DFT results

CuCaAs [No. 109] by GGA-PBEsol → enthalpy of formation -0.77 eV/atom
NbTaZn4O9 [No. 158] by MACE-MPA-0 (machine-learned potential) → enthalpy of formation -2.14 eV/atom
Hg3Ga2O6 [R-3c] by GGA-PBEsol → enthalpy of formation -0.80 eV/atom
PtRhMo2 [No. 65] by r²SCAN → enthalpy of formation -0.25 eV/atom
dihafnium silicide [No. 140] by GGA-PBEsol → enthalpy of formation -0.80 eV/atom [measured: formation enthalpy = -190 kJ/mol (298 K)]
Ir4Co4RhAl3 [No. 10] by PET-OMat-S (machine-learned potential) → enthalpy of formation -0.32 eV/atom
Sr2Zn4Ga3Sn [P-4m2] by GGA-PBEsol → enthalpy of formation -0.37 eV/atom
In2SiO5 [No. 62] by MACE-MPA-0 (machine-learned potential) → enthalpy of formation -2.15 eV/atom
AlMn3Mo2 [No. 65] by RPA@PBEsol (remark: doubtful: it includes the strain energy of another functional's geometry) → enthalpy of formation -0.10 eV/atom
silver copper sulfide [No. 63] by PET-MAD-S 1.6 (machine-learned potential) → enthalpy of formation -0.18 eV/atom
Nb2Co2GaAs [I-42d] by MACE-MPA-0 (machine-learned potential) → enthalpy of formation -0.35 eV/atom
RuLaGe [No. 129] by MS0 (remark: doubtful: it includes the strain energy of another functional's geometry) → enthalpy of formation -0.75 eV/atom
Pb2Rb2AsP [No. 160] by SevenNet-l3i5 (machine-learned potential) → enthalpy of formation -0.33 eV/atom
Al4NiPtRu2 [No. 99] by WC → enthalpy of formation -0.76 eV/atom
ZrCa2O4 [No. 139] by RPA@r²SCAN → enthalpy of formation -3.30 eV/atom
AlCu2AuMg4 [No. 12] by LDA (remark: doubtful: it includes the strain energy of another functional's geometry) → enthalpy of formation -0.19 eV/atom